Calculated properties

r²SCAN run on HfZr3Si8 (Cm) finished: volume per atom = 16.6 Å³ per atom
PBEsol run on Ra2AsI (R-3m) finished: volume per atom = 43.9 Å³ per atom
LDA run on TiVO4 (Pmc21) finished: volume per atom = 15.2 Å³ per atom
PET-MAD-S 1.6 (machine-learned potential) run on IrPd3As8 (R-3) finished: volume per atom = 18.2 Å³ per atom
EAM (force field) run on Pt5NiCu4 (P4/mmm) finished: volume per atom = 12.8 Å³ per atom
r²SCAN run on Ti3FeCoZn (I4/mmm) (remark: doubtful) finished: volume per atom = 14.0 Å³ per atom
PET-OMAD-S (machine-learned potential) run on NaLi3Be4Sb4 (I4mm) finished: volume per atom = 18.5 Å³ per atom
PET-MAD-S 1.6 (machine-learned potential) run on Zr3S2 (Fmmm) finished: volume per atom = 19.6 Å³ per atom
EAM (force field) run on Pd7Ag2 (P-31m) finished: volume per atom = 15.1 Å³ per atom
PET-MAD-S 1.6 (machine-learned potential) run on Sn2PbGeSeTe3 (Pm) finished: volume per atom = 31.7 Å³ per atom
r²SCAN run on BeZn3Se4 (R3m) finished: volume per atom = 21.4 Å³ per atom
r²SCAN run on Zr3Ti3CoSe2 (P-62m) finished: volume per atom = 17.3 Å³ per atom
r²SCAN+SOC run on LaZn3Ge (Fmm2) finished: volume per atom = 19.3 Å³ per atom
r²SCAN+D3(BJ) run on In4AlGaTe2Se4 (Cm) finished: volume per atom = 30.1 Å³ per atom
r²SCAN run on Mg2C3 (Pnnm) finished: volume per atom = 12.5 Å³ per atom
PET-OMat-S (machine-learned potential) run on PbTe2 (Pnnm) finished: volume per atom = 40.1 Å³ per atom